First-principles data

Calculations on Hg6S4SeTe in P3m1 (-1% uniaxial strain along [11-20]) with r²SCAN yield an energy relative to the unstrained cell of 0.261 meV/atom and a uniaxial stress, positive in tension of -0.337 GPa.
With MACE-MPA-0 (machine-learned potential), we obtain for Pb5SSe2Te2 in R-3m, No. 166 (R-3m ordered phase, 29% dissimilar pairs) a volume of 31.6 Å³ per atom.
Calculations on CdAgSbS4 in C2, No. 5 (chemically ordered, C2) with MACE-MPA-0 (machine-learned potential) (remark: doubtful: it relaxed to a cell whose proportions differ from the given one's by over 8%) yield a transverse speed of sound in a polycrystal of 1.238 km/s and an elastic Debye temperature of 137.7 K.
Calculations on Cs2MoF6 in P-3m1 with r²SCAN yield a volume of 18.9 Å³ per atom.
With GGA-PBEsol, we obtain for Zn4Pd in Immm, No. 71 (fixed PdCu4 cell) a density of states within about 0.2 eV of the Fermi level of 0.256 states/eV per atom, a shear modulus (Hill average) of 58.13 GPa, a Young's modulus (Hill average) of 160.9 GPa, a Poisson's ratio (Hill average) of 0.384, a longitudinal speed of sound in a polycrystal of 5.518 km/s and a transverse speed of sound in a polycrystal of 2.393 km/s.
Calculations on Hf4Te5S3 in Cm, No. 8 with HISS+SOC (remark: doubtful: the gap is so narrow that the bands may be crossed or inverted) yield a calculated smallest direct gap of 0.213 eV.
Calculations on Li2MoS4 in Fd-3m with GGA-PBEsol (remark: without LO-TO splitting) yield a highest zone-center phonon frequency of 459 cm⁻¹.
With r²SCAN, we obtain for PtCo2GeSi2 in P4/mmm, No. 123 a formation energy of -0.05 eV per atom.
With PBEsol+DMFT, we obtain for Zr2WNbS8 in P3m1, No. 156 (at 0.5 gigapascals) a largest lasting moment of a d shell in the paramagnet of 0.274 μB, a largest instantaneous moment of a d shell of 1.694 μB and a mass enhancement of the quasiparticles of 1.167.
Calculations on SnZr3Se6Te2 in P1, No. 1 (at 1 gigapascals) with r2SCAN+D3(BJ) yield a volume of 27.1 Å³ per atom.
With GLLB-SC, we obtain for Li4Rb3KTe4 in I4mm, No. 107 (-0.5% (001) biaxial strain) (remark: doubtful) a hole mass (harmonic mean over directions) of 0.931 m_e.
Calculations on SnPt3S4Se4 in P3m1 with SCAN+rVV10 yield a volume of 21.2 Å³ per atom.